Calculated properties

r2SCAN+rVV10 gives the tetragonal (P42/nmc) phase of HfO2 doped with La on 12.5% of cation sites, with 3.12% of the O sites vacant for charge compensation (epitaxially strained to the (111) plane of the polar phase at +2% biaxial strain, in its own lowest-energy orientation, single Hf28La4O62 SQS) (remark: this method missed its lab check; the tetragonal cell is distorted, and is tetragonal only on average) a mean static permittivity (at fixed strain) of 25.8, a static permittivity normal to the film (at fixed strain, with its fourfold axis at about 55° to the film's normal) of 24.3, a lowest principal static permittivity (at fixed strain) of 24.0, a middle principal static permittivity (at fixed strain) of 24.7 and a highest principal static permittivity (at fixed strain) of 28.6.